Task: estimate the r2SCAN+U result for YWO$_4$ in No. 65 (remark: with a gain too small to trust).
Answer: angle from collinear of the spiral's nearest spins that turn 33 °